Computed values

[WC] CaYZn [I4mm]: density of states within about 0.2 eV of the Fermi level = 1.114 states/eV per atom, mean Fermi velocity = 2.178 10⁵ m/s
[MS-PBEl] CuGaW2O6 [R3]: density of states within about 0.2 eV of the Fermi level = 0.515 states/eV per atom
[HSE06] CdZnGe2Bi4 [I-4], -4.5% (001) biaxial strain, out-of-plane dimension fixed: density of states within about 0.2 eV of the Fermi level = 0.026 states/eV per atom, energy relative to the unstrained cell = 42.76 meV/atom, mean in-plane stress, positive in tension = -5.095 GPa
[r2SCAN] Ag4Si [Cmmm]: density of states within about 0.2 eV of the Fermi level = 0.334 states/eV per atom, Drude plasma energy (mean over directions) = 7.161 eV, resistivity times mean free path, ρλ (mean over directions) = 10.26 10⁻¹⁶ Ω m²
[AM05] SrMg4Sc [F-43m], +1.6% uniaxial strain along [110]: density of states within about 0.2 eV of the Fermi level = 0.894 states/eV per atom, energy relative to the unstrained cell = 1.131 meV/atom, uniaxial stress, positive in tension = 0.835 GPa
[SCAN+rVV10] Y4AgZn [P4/mmm]: density of states within about 0.2 eV of the Fermi level = 1.295 states/eV per atom
[vdW-DF2] Ta7Mo [Cmmm], -2.4% (010) biaxial strain: density of states within about 0.2 eV of the Fermi level = 1.184 states/eV per atom
[r2SCAN+rVV10] ZrHfS3Te [P3m1], +0.5% (0001) biaxial strain: density of states within about 0.2 eV of the Fermi level = 0.211 states/eV per atom, energy relative to the unstrained cell = 0.478 meV/atom, mean in-plane stress, positive in tension = 0.692 GPa